First-principles data

Rb4STe [R-3m, #166] was studied in PBEsol0, where its calculated minimum direct band gap equals 3.365 eV.
In2Se5S [P1, #1] (ε = +2% along [001], all other strain components zero) was studied in DFT-LDA, where its calculated minimum direct band gap equals 0.415 eV.
Sc2GaAlN4 [P4mm, #99] was studied in HISS, where its calculated minimum direct band gap equals 1.979 eV and its direction-averaged hole mass m_h (harmonic mean) equals 0.407 m_e.
Ca6S5Se [C2/m, #12] (-3% axial strain in the [100] direction) was studied in HSE06 hybrid DFT, where its calculated minimum direct band gap equals 3.855 eV.
Within HSE06 hybrid DFT, Cs2KRbSe2 [P-4m2, #115] (in the unit cell of Cs2KRbTe2) is found to have a calculated minimum direct band gap of 2.289 eV.
Within DFT (PBEsol), CdZnSeTe [P3m1, #156] (-4.5% biaxial strain in (0001), no Poisson relaxation) (remark: doubtful: the gap is so narrow that the bands may be crossed or inverted) is found to have a calculated minimum direct band gap of 0.105 eV.
Within HSE06 hybrid DFT, HgTe [P3221] is found to have a calculated minimum direct band gap of 1.503 eV. As measured, HgTe (F-43m) has a band gap of 0.0 eV (300 K).
Within HSE06 hybrid DFT, BaRuNiO6 [P312, #149] is found to have a calculated minimum direct band gap of 1.545 eV.
Within HSE06 hybrid DFT, Au6As2O6SeS [R3] (on the lattice of Ag6As2O6SeS) is found to have a calculated minimum direct band gap of 2.162 eV.
Within HSE12+SOC, BaTaNbO6 [Cm] is found to have a calculated minimum direct band gap of 5.783 eV.
Within HSE06 hybrid DFT, Ga2AsSb [P3m1, #156] is found to have a calculated minimum direct band gap of 0.175 eV. In experiments on GaAs0.5Sb0.5 (alloy, F-43m), the band gap is 0.81 eV.
4H-SiC [P63mc, #186] (biaxial ε_∥ = -1.5%, (11-20) plane) was studied in DFT (PBEsol), where its calculated minimum direct band gap equals 3.237 eV. Experiment gives unstrained SiC (3C, F-43m) a smallest direct gap of 6.0 eV (298 K).